Simulation summary

We ran r2SCAN meta-GGA on the 24 In atoms in a-InGaZnO4 (low density, 5.24 g/cc) (quenched structure 4, no defects) (remark: such values missed their lab check, which had only other elements; a learned potential made the glass) and found that its mean size of the quadrupole coupling C_Q of ¹¹⁵In (over all) is 221 MHz, its mean size of the quadrupole coupling C_Q of ¹¹⁵In (over the 18 bonded to 5 O) is 211 MHz and its mean size of the quadrupole coupling C_Q of ¹¹⁵In (over the 4 bonded to 6 O) is 221 MHz.